Computed values

crystal & symmetry & system & theory & exfoliation energy E_exf at the HSE06 level with no vdW term [meV Å⁻²] \\
\hline
Cl6N3Nb4Ti2 & C2/m & scheme: MBD-FI, parts: layers & HSE06 without dispersion (on r2SCAN+D4's structures) & -2.2 \\
ScTe3 & P21/m & scheme: MBD-FI, parts: layers & HSE06 without dispersion (on r2SCAN+D4's structures) & 1.2 \\
TaSeBr & C2/m & scheme: MBD-FI, parts: layers & the tool for HSE06 with many-body dispersion & -3.3 \\
Ga2NiSe4 & P-3m1 & scheme: MBD-FI, parts: layers & HSE06 without dispersion (on r2SCAN+rVV10's structures) & -1.6 \\
Co2O12Si4Ti & P-1 & scheme: MBD-FI, parts: layers & HSE06 without dispersion (on r2SCAN+U+rVV10's structures) & -2.7 \\
GaAlS3 & P321 & scheme: MBD-FI, parts: layers & HSE06 without dispersion (on r2SCAN+rVV10's structures) & -2.1 \\
H4Li2O6Te & C2/m & scheme: MBD-FI, parts: layers & HSE06 without dispersion (on r2SCAN+D4's structures) & 36.8 \\
Ge2H2Si5 & Cm & scheme: MBD-FI, parts: layers & HSE06 without dispersion (on r2SCAN+D4's structures) & -1.0 \\
Mn7(As3O6)2(OH)8 & R-3 & scheme: MBD-FI, parts: layers & HSE06 without dispersion (on r2SCAN+U+rVV10's structures) & -2.9 \\
Ca8(HTe)(OH)15 & Cm & scheme: MBD-FI, parts: layers & HSE06 without dispersion (on r2SCAN+rVV10's structures) & -2.5 \\